Calculated properties

Calculations on Mo(C₆H₆)₂-then-Si₂H₆ thermal ALD of MoSi₂ on Mo/Si-terminated tetragonal MoSi₂ (110) (doses: 10 Pa for 2 s then 100 Pa for 10 s, with 5 s purges) with a mean-field microkinetic model on RPBE//rev-vdW-DF2 (worse than guessing on published processes) (remark: this model missed its lab check; the model has no sink for the precursor's carbon, so any that stays limits growth; no growth of MoSi2; that may be false, as this functional puts deposition too far uphill) yield a net Mo loading per cycle at T = 100 °C of 0.00 atoms/nm², a net Si loading per cycle at T = 100 °C of 0.00 atoms/nm², a net Mo loading per cycle at T = 200 °C of 0.00 atoms/nm², a net Si loading per cycle at T = 200 °C of 0.00 atoms/nm², a net Mo loading per cycle at T = 300 °C of 0.00 atoms/nm² and a net Si loading per cycle at T = 300 °C of 0.00 atoms/nm².